Computed values

- SiS2 (space group P21/c): r2SCAN+rVV10 formation energy -0.8 eV/atom; vs experiment: SiS2 (Ibam): formation enthalpy -250.6 kJ/mol (298 K)